Simulation summary

Formula, Symmetry, System, Method, Remark, Result, lab value
Sr3Be3Sb2AsH3, R3, -, r2SCAN+D3(BJ)-ATM, -, mean electronic relative permittivity 8.309; long-wavelength refractive index (mean over directions) 2.882, -
tetragonal Al5P2As2Sb, "I-4m2, No. 119", -, PBEsol, doubtful, mean electronic relative permittivity 9.624; mean lattice thermal conductivity at 300 K 28.48 W/(m K); lattice thermal conductivity across the c axis at 300 K 34.50 W/(m K); mean lattice thermal conductivity at 300 K with a single isotope of each element 28.72 W/(m K); long-wavelength refractive index (mean over directions) 3.102, -
tetragonal AgInAt4, "I-4, No. 82", -, PBEsol, doubtful, mean electronic relative permittivity 6.445; long-wavelength refractive index (mean over directions) 2.539, -
monoclinic Rb2YScSe2S2, "P2/m, No. 10", -, PBEsol, -, mean electronic relative permittivity 5.795; long-wavelength refractive index (mean over directions) 2.407, -
orthorhombic LuSeF, "Cmcm, No. 63", -, r²SCAN, -, mean electronic relative permittivity 4.834; long-wavelength refractive index (mean over directions) 2.199, -
trigonal Al4As3Sb, "P3m1, No. 156", -, PBEsol, doubtful, mean electronic relative permittivity 10.22; mean lattice thermal conductivity at 300 K 28.63 W/(m K); lattice thermal conductivity across the c axis at 300 K 33.24 W/(m K); lattice thermal conductivity along the c axis at 300 K 19.41 W/(m K); mean lattice thermal conductivity at 300 K with a single isotope of each element 28.85 W/(m K); long-wavelength refractive index (mean over directions) 3.197, -
Ag3SnF7, Cm, -, PBEsol, doubtful, mean electronic relative permittivity 3.482; long-wavelength refractive index (mean over directions) 1.866, -
cubic AgCaCoH6, "F-43m, No. 216", -, PBEsol, -, mean electronic relative permittivity 6.252; long-wavelength refractive index (mean over directions) 2.500; birefringence (extraordinary less ordinary index) 0.000, -
orthorhombic Li2MgBr3Cl, "Amm2, No. 38", -, PBEsol, -, mean electronic relative permittivity 3.334; long-wavelength refractive index (mean over directions) 1.826, -
rhombohedral SrCaBi2O6, "R3, No. 146", -, AM05, -, mean electronic relative permittivity 4.922; long-wavelength refractive index (mean over directions) 2.219; birefringence (extraordinary less ordinary index) 0.005, -
Al2B3N5, I-4m2, at 8 GPa, AM05, -, mean electronic relative permittivity 4.748; long-wavelength refractive index (mean over directions) 2.179; birefringence (extraordinary less ordinary index) -0.022, -
rock-salt CaO, Fm-3m, -, PBEsol+D3(BJ), -, mean electronic relative permittivity 3.887; long-wavelength refractive index (mean over directions) 1.972; birefringence (extraordinary less ordinary index) 0.000, "electronic permittivity 3.28 (square of refractive index, labelled sodium D line), refractive index 1.83 (cubic, at 589 nm, light microscopy)"